Calculated properties

## thermal ALD of TiSi2 on Si-terminated C49-TiSi2(021) (axes a < c < b) from TiF4, then SiH2I2, doses: 10 Pa for 2 s then 100 Pa for 10 s, with 5 s purges
a mean-field microkinetic model on r2SCAN+rVV10//rev-vdW-DF2 (worse than guessing on published processes) results
remark: this model missed its lab check; some by-products' volatility is assumed; self-limited growth; the amount may depend on the film's assumed reach; the outcome rests on a by-product's vapour pressure, which is very unsure
net per-cycle Si growth at 400 °C: 1.3 atoms/nm²
net per-cycle Ti growth at 400 °C: 0.91 atoms/nm²

## thermal ALD of ZrSi2 on Si-terminated ZrSi2(021) (axes c < a < b) from Zr(N(CH3)2)4, then SiH4, then H2, doses: 10 Pa for 2 s then 100 Pa for 10 s then 100 Pa for 10 s, with 5 s purges
a mean-field microkinetic model on r2SCAN+rVV10//rev-vdW-DF2 (worse than guessing on published processes) results
remark: this model missed its lab check; growth from the precursor alone may be false; the model has no sink for the precursor's carbon, so any that stays limits growth; self-limited growth, with solid SiC favoured
net per-cycle Si growth at 200 °C: 0.42 atoms/nm²
net per-cycle Zr growth at 200 °C: 0.21 atoms/nm²